Simulation summary

HSE06 hybrid DFT gives the monoclinic Cs3Rb2I5(1 0 0) surface (space group C2/m, No. 12) (15.3 Å thick) a surface energy γ of 0.20 J/m^2.

PET-OMat-S (machine-learned potential) gives the rhombohedral Ni2CuAl2(11-20) surface (space group R3m, No. 160) (8.0 Å thick) a surface energy γ of 1.54 J/m^2.

r2SCAN meta-GGA gives the trigonal RhCoNiAl3(11-20) surface (space group P3m1, No. 156) (8.2 Å thick) (remark: doubtful) a surface energy γ of 1.97 J/m^2.

PET-OMat-S (machine-learned potential) gives the (110) surface of Hf2ZrCo3 (space group P4/mmm) (4.4 Å film) a surface energy γ of 1.44 J/m^2.

DFT (PBEsol) predicts that the orthorhombic RbI3(0 0 1) surface (space group Pnma, No. 62) (14.7 Å thick) has a surface energy γ of 0.10 J/m^2.

vdW-DF2 gives the (001) surface of MnO2 (space group Fd-3m) (6.0 Å film) (remark: not the ground state; doubtful: it includes the strain energy of another functional's geometry) a surface energy γ of 1.02 J/m^2.

DFT (PBEsol) gives the (100) surface of Cd4HgS5 (space group Imm2) (8.3 Å film) a surface energy γ of 0.38 J/m^2.

DFT (PBEsol) gives the rhombohedral Ba4SiGe(11-20) surface (space group R-3m, No. 166) (5.5 Å thick) a surface energy γ of 0.43 J/m^2.